Relaxed structures from a DFT study of the reaction O-H* + ZnEt2 → O-ZnEt* + C2H6 (first ligand exchange) on hydroxylated monoclinic ZrO2(-111), with 4.5 bridging OH per nm²

They can include metastable forms, forms that only their symmetry keeps from distorting, and reference structures, such as a clean host or a free molecule. Many lattices were held, and may come from another functional. Learned potentials proposed many of the starting structures, and made any amorphous part.

A slab (4 C, 22 H, 78 O, 1 Zn and 36 Zr atoms), relaxed in r2SCAN+rVV10 with the first 45 atoms held:
141
Lattice="11.9703 0 0 -4.9808 11.1149 0 0 0 27.5" pbc="T T F"
H 0.136 2.003 6.001
H 6.455 5.707 6.001
H 0.808 9.414 6
H 7.439 2.711 6.131
H 1.79 6.416 6.131
H -3.862 10.115 6.135
O -0.314 2.757 6.399
O 6.005 6.461 6.4
O 0.357 10.167 6.4
O 7.946 3.331 6.665
O 2.297 7.037 6.664
O -3.355 10.739 6.665
O 10.665 0.424 7.316
O 5.014 4.129 7.315
O -0.636 7.834 7.316
O 4.149 0.677 7.63
O 8.146 0.699 7.563
Zr 9.684 2.355 7.648
O -1.501 4.382 7.631
O 2.496 4.404 7.561
Zr 4.033 6.059 7.648
O -3.155 8.109 7.562
O 4.819 8.087 7.63
Zr -1.617 9.764 7.647
Zr 3.741 2.632 8.046
Zr -1.91 6.337 8.046
Zr 4.411 10.042 8.046
Zr 6.226 0.108 8.101
Zr 0.575 3.813 8.1
Zr 6.894 7.518 8.101
O 1.751 2.014 8.175
O 8.07 5.719 8.178
O 2.42 9.424 8.178
Zr 0.501 0.4 8.405
Zr 6.821 4.106 8.405
Zr 1.17 7.811 8.405
O 5.89 2.14 8.743
O 0.24 5.845 8.743
O 6.559 9.55 8.743
O -0.659 2.231 9.026
O 5.661 5.936 9.027
O 0.01 9.641 9.027
O 8.57 3.07 9.241
O 2.919 6.775 9.241
O -2.731 10.48 9.241
O 3.79 2.993 10
O -1.845 6.725 9.988
O 4.46 10.425 9.986
O 6.681 0.203 10.315
O 1.039 3.888 10.331
O 7.345 7.597 10.306
O 0.248 0.323 10.543
O 6.562 4.018 10.547
O 0.912 7.719 10.543
Zr 5.558 2.03 10.849
Zr 6.222 9.445 10.85
Zr -0.089 5.734 10.856
O 4.244 0.46 11.045
O -1.399 4.176 11.02
O 4.917 7.874 11.043
Zr 0.402 9.742 11.137
Zr -0.28 2.336 11.178
Zr 6.039 6.039 11.169
Zr 8.619 3.57 11.26
Zr 2.97 7.248 11.259
Zr -2.687 10.95 11.283
O 9.735 1.749 11.403
O 4.079 5.417 11.402
O -1.543 9.138 11.441
Zr 8.437 0.171 11.591
Zr 2.774 3.848 11.61
Zr -2.879 7.571 11.569
O 1.781 1.843 11.93
O 8.101 5.597 11.88
O 2.458 9.281 11.866
O 7.305 2.004 12.121
O 1.649 5.688 12.123
O -4.005 9.396 12.068
O 5.227 10.371 12.431
O 4.552 2.888 12.465
O -1.105 6.603 12.452
O -0.222 2.816 13.206
O 6.069 6.441 13.192
O 0.477 10.264 13.16
O 8.973 3.7 13.394
O 3.335 7.351 13.392
O -2.369 11.01 13.495
O 8.086 0.038 13.694
O 2.436 3.735 13.72
O -3.174 7.475 13.677
Zr 7.821 5.498 14.037
Zr 2.229 9.173 14.012
Zr 1.5 1.755 14.073
O 0.917 7.609 14.234
Zr 7.793 2.105 14.317
Zr 2.096 5.785 14.332
Zr 4.588 3.25 14.411
O 6.591 3.884 14.354
Zr -1.063 7.018 14.393
Zr -3.623 9.418 14.374
Zr 5.237 10.663 14.408
O 0.281 0.138 14.489
O 6.361 8.83 14.525
O 9.83 1.559 14.685
Zr -0.561 10.966 14.702
O 5.851 1.484 14.841
Zr -1.355 3.584 14.785
O 0.162 5.242 14.85
O 4.173 5.201 14.816
Zr 4.955 7.239 14.779
O -1.488 9.037 14.971
O 3.315 1.699 15.128
O -2.33 5.508 15.118
O 3.957 9.169 15.144
O 1.111 9.962 15.726
O 0.354 2.607 15.77
O 6.746 6.398 15.753
O 8.726 3.14 16.036
O 2.962 6.84 16.021
H 7.255 7.108 16.184
H 1.615 10.534 16.315
H 0.847 3.115 16.424
H 2.514 7.594 16.425
H 8.286 3.885 16.464
O -3.684 9.064 16.45
H -2.772 8.809 16.65
H 10.597 0.565 16.675
H 5.776 9.894 16.906
H 3.999 0.154 17.071
C 5.603 10.858 17.404
H -0.929 8.77 17.573
Zn -3.46 10.809 17.843
H 4.585 10.825 17.816
C -1.487 10.852 17.964
C -0.85 9.519 18.369
C 11.665 0.004 18.45
H 0.219 9.607 18.596
H 3.732 0.497 18.722
H -0.418 1.015 18.857
H -1.335 9.105 19.259
H 6.54 10.438 19.301

A slab (4 C, 22 H, 78 O, 1 Zn and 36 Zr atoms), relaxed in r2SCAN+rVV10 with the first 45 atoms held:
141
Lattice="11.9703 0 0 -4.9808 11.1149 0 0 0 27.5" pbc="T T F"
H 0.136 2.003 6.001
H 6.455 5.707 6.001
H 0.808 9.414 6
H 7.439 2.711 6.131
H 1.79 6.416 6.131
H -3.862 10.115 6.135
O -0.314 2.757 6.399
O 6.005 6.461 6.4
O 0.357 10.167 6.4
O 7.946 3.331 6.665
O 2.297 7.037 6.664
O -3.355 10.739 6.665
O 10.665 0.424 7.316
O 5.014 4.129 7.315
O -0.636 7.834 7.316
O 4.149 0.677 7.63
O 8.146 0.699 7.563
Zr 9.684 2.355 7.648
O -1.501 4.382 7.631
O 2.496 4.404 7.561
Zr 4.033 6.059 7.648
O -3.155 8.109 7.562
O 4.819 8.087 7.63
Zr -1.617 9.764 7.647
Zr 3.741 2.632 8.046
Zr -1.91 6.337 8.046
Zr 4.411 10.042 8.046
Zr 6.226 0.108 8.101
Zr 0.575 3.813 8.1
Zr 6.894 7.518 8.101
O 1.751 2.014 8.175
O 8.07 5.719 8.178
O 2.42 9.424 8.178
Zr 0.501 0.4 8.405
Zr 6.821 4.106 8.405
Zr 1.17 7.811 8.405
O 5.89 2.14 8.743
O 0.24 5.845 8.743
O 6.559 9.55 8.743
O -0.659 2.231 9.026
O 5.661 5.936 9.027
O 0.01 9.641 9.027
O 8.57 3.07 9.241
O 2.919 6.775 9.241
O -2.731 10.48 9.241
O 3.792 2.995 9.992
O -1.853 6.715 9.993
O 4.473 10.43 9.98
O 6.673 0.203 10.322
O 1.033 3.894 10.323
O 7.355 7.602 10.313
O 0.248 0.318 10.546
O 6.561 4.02 10.544
O 0.905 7.717 10.553
Zr 5.557 2.032 10.848
Zr 6.232 9.439 10.839
Zr -0.092 5.741 10.858
O -1.4 4.171 11.025
O 4.92 7.872 11.024
O 4.248 0.458 11.075
Zr -0.283 2.338 11.175
Zr 6.037 6.043 11.169
Zr 0.396 9.747 11.194
Zr 8.618 3.563 11.256
Zr 2.968 7.252 11.255
Zr -2.679 10.946 11.277
O 9.741 1.739 11.412
O 4.086 5.422 11.399
O -1.566 9.134 11.43
Zr 8.425 0.165 11.569
Zr 2.775 3.863 11.586
Zr -2.877 7.565 11.584
O 2.48 9.28 11.836
O 1.788 1.852 11.894
O 8.096 5.584 11.885
O 7.307 2.007 12.109
O 1.645 5.685 12.119
O -4.01 9.406 12.107
O 4.542 2.901 12.442
O 5.226 10.328 12.418
O -1.113 6.6 12.466
O -0.217 2.811 13.215
O 6.082 6.498 13.195
O 0.456 10.128 13.215
O 8.999 3.682 13.396
O 3.321 7.328 13.384
O -2.385 11.043 13.512
O 8.096 0.038 13.658
O 2.43 3.732 13.693
O -3.204 7.466 13.69
Zr 1.554 1.767 14.011
Zr 7.831 5.489 14.029
Zr 2.192 9.149 13.985
Zr 7.777 2.087 14.313
O 6.594 3.884 14.282
Zr 2.091 5.767 14.341
O 0.914 7.542 14.287
O 0.203 0.215 14.449
Zr 4.594 3.257 14.387
Zr -1.078 7.006 14.419
Zr -3.567 9.454 14.352
Zr 5.191 10.645 14.362
O 6.43 8.869 14.735
O 5.846 1.507 14.809
O 9.82 1.53 14.751
Zr -1.37 3.561 14.776
O 4.17 5.202 14.796
Zr 4.952 7.238 14.779
O 0.163 5.155 14.888
Zr -0.572 11.01 14.92
O -1.561 8.96 14.979
O 3.307 1.765 15.139
O -2.341 5.491 15.128
O 3.97 9.135 15.092
O 1.25 9.974 15.666
O 0.408 2.487 15.838
O 6.704 6.288 15.765
O 8.68 3.144 16.027
O 2.988 6.826 16.032
H 7.209 6.89 16.324
O -3.477 10.26 16.332
H 0.915 3.093 16.392
H 8.228 3.891 16.439
H 2.531 7.587 16.412
H 1.644 10.277 16.487
Zn 0.057 0.442 16.596
H 8.727 0.323 16.886
H -2.675 10.175 16.863
C -0.73 11.012 17.246
H 5.123 0.539 17.465
H 3.398 0.507 17.582
H 4.352 9.953 17.633
H 0.23 9.122 17.772
C 4.272 11.036 17.762
C 10.613 0.596 17.943
H -1.504 9.072 17.935
H 10.462 1.677 18.053
C -0.633 9.728 18.072
H 8.599 0.105 18.624
H 11.067 0.245 18.879
H -0.546 9.906 19.152

A slab (4 C, 22 H, 78 O, 1 Zn and 36 Zr atoms), relaxed in r2SCAN+rVV10 with the first 45 atoms held:
141
Lattice="11.9703 0 0 -4.9808 11.1149 0 0 0 27.5" pbc="T T F"
H 0.136 2.003 6.001
H 6.455 5.707 6.001
H 0.808 9.414 6
H 7.439 2.711 6.131
H 1.79 6.416 6.131
H -3.862 10.115 6.135
O -0.314 2.757 6.399
O 6.005 6.461 6.4
O 0.357 10.167 6.4
O 7.946 3.331 6.665
O 2.297 7.037 6.664
O -3.355 10.739 6.665
O 10.665 0.424 7.316
O 5.014 4.129 7.315
O -0.636 7.834 7.316
O 4.149 0.677 7.63
O 8.146 0.699 7.563
Zr 9.684 2.355 7.648
O -1.501 4.382 7.631
O 2.496 4.404 7.561
Zr 4.033 6.059 7.648
O -3.155 8.109 7.562
O 4.819 8.087 7.63
Zr -1.617 9.764 7.647
Zr 3.741 2.632 8.046
Zr -1.91 6.337 8.046
Zr 4.411 10.042 8.046
Zr 6.226 0.108 8.101
Zr 0.575 3.813 8.1
Zr 6.894 7.518 8.101
O 1.751 2.014 8.175
O 8.07 5.719 8.178
O 2.42 9.424 8.178
Zr 0.501 0.4 8.405
Zr 6.821 4.106 8.405
Zr 1.17 7.811 8.405
O 5.89 2.14 8.743
O 0.24 5.845 8.743
O 6.559 9.55 8.743
O -0.659 2.231 9.026
O 5.661 5.936 9.027
O 0.01 9.641 9.027
O 8.57 3.07 9.241
O 2.919 6.775 9.241
O -2.731 10.48 9.241
O 3.793 2.995 9.992
O -1.853 6.715 9.993
O 4.474 10.431 9.981
O 6.674 0.203 10.322
O 1.034 3.894 10.322
O 7.356 7.603 10.313
O 0.248 0.318 10.546
O 6.561 4.02 10.544
O 0.905 7.717 10.552
Zr 5.558 2.032 10.849
Zr 6.232 9.439 10.839
Zr -0.092 5.741 10.858
O -1.4 4.171 11.024
O 4.92 7.872 11.024
O 4.248 0.459 11.074
Zr -0.283 2.338 11.174
Zr 6.038 6.043 11.168
Zr 0.396 9.747 11.194
Zr 8.619 3.563 11.256
Zr 2.968 7.252 11.255
Zr -2.679 10.946 11.277
O 9.741 1.739 11.413
O 4.087 5.422 11.398
O -1.566 9.134 11.43
Zr 8.426 0.165 11.569
Zr 2.775 3.863 11.586
Zr -2.877 7.566 11.584
O 2.481 9.279 11.836
O 1.789 1.852 11.894
O 8.097 5.584 11.884
O 7.307 2.007 12.111
O 1.645 5.684 12.118
O -4.011 9.407 12.108
O 4.543 2.901 12.442
O 5.225 10.326 12.419
O -1.113 6.6 12.466
O -0.215 2.814 13.213
O 6.083 6.498 13.194
O 0.456 10.128 13.215
O 9 3.684 13.396
O 3.322 7.328 13.384
O -2.383 11.043 13.511
O 8.096 0.038 13.66
O 2.432 3.732 13.693
O -3.204 7.466 13.69
Zr 1.556 1.768 14.01
Zr 7.832 5.489 14.029
Zr 2.193 9.149 13.985
Zr 7.778 2.088 14.313
O 6.595 3.883 14.284
Zr 2.092 5.767 14.34
O 0.914 7.543 14.285
O 0.203 0.216 14.444
Zr 4.595 3.256 14.387
Zr -1.077 7.007 14.419
Zr -3.567 9.456 14.351
Zr 5.192 10.646 14.362
O 9.822 1.532 14.747
O 6.431 8.87 14.739
O 5.848 1.505 14.812
Zr -1.369 3.562 14.775
O 4.171 5.201 14.799
Zr 4.952 7.237 14.778
O 0.164 5.157 14.886
Zr -0.571 11.009 14.921
O -1.561 8.961 14.979
O 3.308 1.765 15.139
O -2.34 5.491 15.128
O 3.971 9.135 15.092
O 1.249 9.967 15.668
O 0.408 2.486 15.838
O 6.706 6.288 15.765
O 8.684 3.145 16.027
O 2.987 6.827 16.03
H 7.211 6.894 16.319
O -3.474 10.269 16.331
H 0.913 3.095 16.392
H 8.233 3.892 16.441
H 2.531 7.588 16.411
H 1.66 10.299 16.471
Zn 0.059 0.444 16.6
H 8.731 0.358 16.853
H -2.666 10.198 16.855
C -0.728 11.016 17.249
H 5.133 0.535 17.461
H 3.408 0.521 17.588
H 4.318 9.984 17.621
C 4.255 11.069 17.74
H 0.214 9.118 17.768
C 10.605 0.607 17.937
H 10.468 1.689 18.049
H -1.518 9.09 17.957
C -0.636 9.734 18.078
H 8.57 0.157 18.589
H 11.043 0.246 18.876
H -0.532 9.916 19.156

A slab (4 C, 22 H, 78 O, 1 Zn and 36 Zr atoms), relaxed in r2SCAN+rVV10 with the first 45 atoms held:
141
Lattice="11.9703 0 0 -4.9808 11.1149 0 0 0 27.5" pbc="T T F"
H 0.136 2.003 6.001
H 6.455 5.707 6.001
H 0.808 9.414 6
H 7.439 2.711 6.131
H 1.79 6.416 6.131
H -3.862 10.115 6.135
O -0.314 2.757 6.399
O 6.005 6.461 6.4
O 0.357 10.167 6.4
O 7.946 3.331 6.665
O 2.297 7.037 6.664
O -3.355 10.739 6.665
O 10.665 0.424 7.316
O 5.014 4.129 7.315
O -0.636 7.834 7.316
O 4.149 0.677 7.63
O 8.146 0.699 7.563
Zr 9.684 2.355 7.648
O -1.501 4.382 7.631
O 2.496 4.404 7.561
Zr 4.033 6.059 7.648
O -3.155 8.109 7.562
O 4.819 8.087 7.63
Zr -1.617 9.764 7.647
Zr 3.741 2.632 8.046
Zr -1.91 6.337 8.046
Zr 4.411 10.042 8.046
Zr 6.226 0.108 8.101
Zr 0.575 3.813 8.1
Zr 6.894 7.518 8.101
O 1.751 2.014 8.175
O 8.07 5.719 8.178
O 2.42 9.424 8.178
Zr 0.501 0.4 8.405
Zr 6.821 4.106 8.405
Zr 1.17 7.811 8.405
O 5.89 2.14 8.743
O 0.24 5.845 8.743
O 6.559 9.55 8.743
O -0.659 2.231 9.026
O 5.661 5.936 9.027
O 0.01 9.641 9.027
O 8.57 3.07 9.241
O 2.919 6.775 9.241
O -2.731 10.48 9.241
O 3.797 3.018 9.989
O -1.851 6.719 9.991
O 4.469 10.438 9.982
O 6.685 0.199 10.315
O 1.035 3.9 10.322
O 7.352 7.603 10.313
O 0.241 0.319 10.547
O 6.566 4.026 10.545
O 0.91 7.724 10.546
Zr 5.563 2.035 10.842
Zr 6.23 9.441 10.841
Zr -0.09 5.737 10.851
O 4.249 0.466 11.002
O -1.403 4.168 11.011
O 4.91 7.871 10.994
Zr -0.277 2.339 11.188
Zr 6.034 6.05 11.171
Zr 0.383 9.754 11.168
Zr 8.622 3.564 11.263
Zr 2.967 7.261 11.262
Zr -2.683 10.971 11.26
O 9.748 1.728 11.441
O 4.091 5.432 11.43
O -1.554 9.138 11.426
Zr 8.421 0.161 11.577
Zr 2.77 3.859 11.593
Zr -2.875 7.574 11.585
O 1.787 1.875 11.892
O 8.095 5.591 11.891
O 2.433 9.29 11.882
O 7.306 2.004 12.111
O 1.65 5.695 12.119
O -3.998 9.402 12.089
O 4.547 2.887 12.438
O 5.162 10.247 12.427
O -1.109 6.592 12.455
O -0.196 2.876 13.208
O 6.103 6.578 13.2
O 0.436 10.26 13.207
O 9.013 3.685 13.398
O 3.337 7.366 13.393
O -2.272 11.069 13.379
O 8.098 0.059 13.692
O 2.451 3.746 13.705
O -3.183 7.489 13.7
O 0.206 0.205 14.043
Zr 1.56 1.738 14.043
Zr 7.855 5.512 14.028
Zr 2.195 9.192 14.019
O 6.606 3.906 14.248
Zr 7.778 2.101 14.324
Zr 2.112 5.786 14.328
O 0.932 7.591 14.255
Zr -3.559 9.532 14.322
Zr 4.62 3.276 14.371
Zr -1.056 6.997 14.399
Zr 5.245 10.686 14.355
O 9.85 1.535 14.784
Zr -1.338 3.56 14.772
O 4.192 5.236 14.794
Zr 4.959 7.256 14.79
Zr -0.673 10.955 14.799
O 5.875 1.512 14.879
O 0.194 5.197 14.896
O -1.471 8.957 14.907
O 6.506 8.962 14.915
O 3.377 1.775 15.1
O -2.323 5.49 15.124
O 3.984 9.167 15.106
O 0.406 2.497 15.806
O 6.712 6.297 15.765
O 1.091 9.977 15.756
O -2.922 10.748 15.887
O 8.666 3.147 16.036
O 2.991 6.846 16.033
H 0.919 3.147 16.303
H 7.219 6.929 16.288
H 1.603 10.622 16.259
H 8.214 3.897 16.442
H 2.532 7.601 16.422
Zn 0.854 0.282 17.062
H 9.784 0.986 17.24
H 4.915 1.048 17.318
H 4.981 10.365 17.572
H -1.008 10.679 17.642
C 10.09 0.255 17.995
C 4.49 0.412 18.105
C 11.531 0.502 18.463
H 3.725 1.012 18.607
H 1.33 10.432 18.568
H 9.378 0.338 18.826
H -0.344 1.518 18.863
C 0.585 11.055 19.072
H 6.806 10.937 19.283
H 6.09 0.782 19.53
H 0.156 10.453 19.877

A slab (4 C, 22 H, 78 O, 1 Zn and 36 Zr atoms), relaxed in r2SCAN+rVV10 with the first 45 atoms held:
141
Lattice="11.9703 0 0 -4.9808 11.1149 0 0 0 27.5" pbc="T T F"
H 0.136 2.003 6.001
H 6.455 5.707 6.001
H 0.808 9.414 6
H 7.439 2.711 6.131
H 1.79 6.416 6.131
H -3.862 10.115 6.135
O -0.314 2.757 6.399
O 6.005 6.461 6.4
O 0.357 10.167 6.4
O 7.946 3.331 6.665
O 2.297 7.037 6.664
O -3.355 10.739 6.665
O 10.665 0.424 7.316
O 5.014 4.129 7.315
O -0.636 7.834 7.316
O 4.149 0.677 7.63
O 8.146 0.699 7.563
Zr 9.684 2.355 7.648
O -1.501 4.382 7.631
O 2.496 4.404 7.561
Zr 4.033 6.059 7.648
O -3.155 8.109 7.562
O 4.819 8.087 7.63
Zr -1.617 9.764 7.647
Zr 3.741 2.632 8.046
Zr -1.91 6.337 8.046
Zr 4.411 10.042 8.046
Zr 6.226 0.108 8.101
Zr 0.575 3.813 8.1
Zr 6.894 7.518 8.101
O 1.751 2.014 8.175
O 8.07 5.719 8.178
O 2.42 9.424 8.178
Zr 0.501 0.4 8.405
Zr 6.821 4.106 8.405
Zr 1.17 7.811 8.405
O 5.89 2.14 8.743
O 0.24 5.845 8.743
O 6.559 9.55 8.743
O -0.659 2.231 9.026
O 5.661 5.936 9.027
O 0.01 9.641 9.027
O 8.57 3.07 9.241
O 2.919 6.775 9.241
O -2.731 10.48 9.241
O 3.79 2.996 9.995
O -1.846 6.723 9.993
O 4.466 10.427 9.979
O 6.673 0.2 10.312
O 1.037 3.892 10.329
O 7.355 7.596 10.31
O 0.249 0.32 10.544
O 6.562 4.02 10.545
O 0.909 7.722 10.547
Zr 5.557 2.032 10.846
Zr 6.231 9.439 10.836
Zr -0.09 5.738 10.859
O -1.399 4.173 11.022
O 4.92 7.873 11.025
O 4.244 0.46 11.057
Zr -0.28 2.336 11.177
Zr 6.039 6.041 11.169
Zr 0.396 9.747 11.17
Zr 8.62 3.562 11.258
Zr 2.97 7.255 11.255
Zr -2.683 10.953 11.285
O 9.738 1.739 11.404
O 4.083 5.423 11.403
O -1.552 9.138 11.447
Zr 8.424 0.17 11.569
Zr 2.773 3.856 11.599
Zr -2.872 7.565 11.583
O 1.779 1.848 11.922
O 8.107 5.586 11.883
O 2.462 9.285 11.856
O 7.3 2.001 12.107
O 1.654 5.697 12.119
O -4.007 9.398 12.082
O 4.546 2.896 12.447
O 5.22 10.346 12.408
O -1.102 6.597 12.466
O -0.236 2.805 13.209
O 6.083 6.471 13.189
O 0.481 10.236 13.198
O 8.982 3.658 13.391
O 3.348 7.367 13.388
O -2.357 11.032 13.519
O 8.103 0.049 13.667
O 2.432 3.745 13.702
O -3.181 7.469 13.695
Zr 7.831 5.481 14.025
Zr 2.226 9.177 14.008
Zr 1.501 1.765 14.066
O 0.93 7.586 14.246
Zr 7.795 2.096 14.319
O 6.59 3.882 14.311
Zr 2.106 5.788 14.326
Zr -3.612 9.438 14.345
O 0.259 0.154 14.42
Zr 4.588 3.268 14.387
Zr -1.051 6.983 14.419
Zr 5.235 10.667 14.355
O 6.379 8.847 14.609
O 5.851 1.501 14.821
O 9.827 1.527 14.782
Zr -1.354 3.554 14.799
O 4.179 5.211 14.792
Zr 4.961 7.251 14.777
Zr -0.555 11.019 14.793
O 0.177 5.215 14.857
O -1.471 9.014 14.896
O 3.314 1.746 15.12
O -2.328 5.464 15.089
O 3.971 9.193 15.151
O 1.164 9.947 15.707
O 0.373 2.606 15.779
O 6.74 6.342 15.755
O 8.68 3.151 16.036
O 3.012 6.849 16.014
H 7.281 6.986 16.236
H 0.877 3.194 16.353
H 8.235 3.906 16.442
H 2.559 7.592 16.432
O -3.524 9.372 16.426
H 1.609 10.358 16.454
H 4.657 0.75 16.941
Zn -1.476 9.147 16.983
H -4.231 9.685 16.996
H 0.735 6.691 17.222
H -1.775 6.583 17.314
H 2.113 0.959 17.358
C -0.923 11.08 17.438
C -1.242 7.382 17.85
C 2.855 0.648 18.098
C 0.194 6.937 18.141
H -0.217 10.743 18.215
H 0.773 7.719 18.646
H 3.137 1.538 18.675
H 0.245 6.043 18.778
H -1.794 7.475 18.797
H -2.631 11.081 18.791

A slab (4 C, 22 H, 78 O, 1 Zn and 36 Zr atoms), relaxed in r2SCAN+rVV10 with the first 45 atoms held:
141
Lattice="11.9703 0 0 -4.9808 11.1149 0 0 0 27.5" pbc="T T F"
H 0.136 2.003 6.001
H 6.455 5.707 6.001
H 0.808 9.414 6
H 7.439 2.711 6.131
H 1.79 6.416 6.131
H -3.862 10.115 6.135
O -0.314 2.757 6.399
O 6.005 6.461 6.4
O 0.357 10.167 6.4
O 7.946 3.331 6.665
O 2.297 7.037 6.664
O -3.355 10.739 6.665
O 10.665 0.424 7.316
O 5.014 4.129 7.315
O -0.636 7.834 7.316
O 4.149 0.677 7.63
O 8.146 0.699 7.563
Zr 9.684 2.355 7.648
O -1.501 4.382 7.631
O 2.496 4.404 7.561
Zr 4.033 6.059 7.648
O -3.155 8.109 7.562
O 4.819 8.087 7.63
Zr -1.617 9.764 7.647
Zr 3.741 2.632 8.046
Zr -1.91 6.337 8.046
Zr 4.411 10.042 8.046
Zr 6.226 0.108 8.101
Zr 0.575 3.813 8.1
Zr 6.894 7.518 8.101
O 1.751 2.014 8.175
O 8.07 5.719 8.178
O 2.42 9.424 8.178
Zr 0.501 0.4 8.405
Zr 6.821 4.106 8.405
Zr 1.17 7.811 8.405
O 5.89 2.14 8.743
O 0.24 5.845 8.743
O 6.559 9.55 8.743
O -0.659 2.231 9.026
O 5.661 5.936 9.027
O 0.01 9.641 9.027
O 8.57 3.07 9.241
O 2.919 6.775 9.241
O -2.731 10.48 9.241
O 3.791 2.996 9.995
O -1.847 6.723 9.992
O 4.465 10.424 9.981
O 6.674 0.2 10.313
O 1.036 3.892 10.329
O 7.355 7.597 10.312
O 0.249 0.319 10.544
O 6.561 4.019 10.545
O 0.909 7.723 10.547
Zr 5.558 2.032 10.846
Zr 6.23 9.439 10.838
Zr -0.093 5.739 10.862
O -1.399 4.171 11.026
O 4.92 7.874 11.028
O 4.242 0.461 11.052
Zr -0.28 2.335 11.175
Zr 6.04 6.041 11.169
Zr 0.396 9.746 11.166
Zr 8.619 3.561 11.259
Zr 2.97 7.254 11.255
Zr -2.683 10.955 11.284
O 9.736 1.738 11.4
O 4.083 5.423 11.403
O -1.551 9.141 11.448
Zr 8.425 0.17 11.572
Zr 2.772 3.855 11.598
Zr -2.868 7.563 11.585
O 1.777 1.851 11.92
O 8.104 5.584 11.884
O 2.463 9.283 11.858
O 7.299 2 12.11
O 1.654 5.696 12.115
O -4.007 9.398 12.087
O 5.227 10.355 12.413
O 4.548 2.895 12.45
O -1.105 6.596 12.467
O -0.24 2.786 13.211
O 6.076 6.466 13.189
O 0.487 10.255 13.188
O 8.979 3.657 13.392
O 3.346 7.365 13.39
O -2.369 11.045 13.511
O 8.103 0.046 13.672
O 2.435 3.745 13.701
O -3.186 7.461 13.693
Zr 7.829 5.482 14.026
Zr 2.223 9.176 14.008
Zr 1.498 1.764 14.067
O 0.923 7.59 14.235
Zr 7.795 2.096 14.322
O 6.589 3.883 14.321
Zr 2.097 5.787 14.324
Zr -3.617 9.431 14.337
Zr 4.587 3.272 14.39
Zr -1.055 6.985 14.433
Zr 5.235 10.663 14.363
O 0.268 0.143 14.473
O 6.372 8.842 14.596
O 5.851 1.502 14.83
O 9.826 1.525 14.783
Zr -1.356 3.554 14.799
O 0.174 5.2 14.827
O 4.176 5.214 14.809
Zr 4.956 7.246 14.777
O -1.473 9.035 14.837
Zr -0.557 11.026 14.772
O 3.314 1.748 15.119
O -2.329 5.463 15.091
O 3.967 9.19 15.154
O 1.149 9.947 15.707
O 0.372 2.61 15.781
O 6.746 6.36 15.753
O 8.685 3.15 16.039
O 2.962 6.843 16.019
H 7.292 7.04 16.178
H 0.879 3.191 16.359
H 8.245 3.907 16.447
H 2.49 7.583 16.421
O -3.511 9.15 16.419
H 1.599 10.385 16.435
H -0.408 6.585 16.858
Zn -1.43 9.066 16.914
H 4.56 0.695 16.967
H -4.221 9.421 17.007
H 1.988 0.823 17.281
C -1.016 11.01 17.445
H 9.097 6.276 17.535
C -0.919 7.257 17.572
C 2.715 0.546 18.049
C -2.061 6.482 18.239
H -0.124 7.445 18.308
H -0.332 10.706 18.254
H 2.945 1.452 18.623
H -1.739 5.515 18.648
H -2.773 10.971 18.731
H -2.493 7.052 19.068
